{"compound": "BaF₂(111) [Fm3̄m] on top of Sb₂Te₃(0001) [R3̄m], fit 2", "method": "r2SCAN+rVV10", "work of separation W_sep [J/m2]": 0.220, "minimum interfacial distance [Å]": 3.19, "dipole-induced potential shift at the interface [eV]": -0.107}